Computed values

BaNiCuSi (P-6m2, #187)
functional: r²SCAN
electrical resistivity at 300 K: 20.5 uOhm cm

ordered Hg0.75Zn0.25Te (R3m, #160)
functional: HSE06
mean atomic volume: 33.7 Å3/atom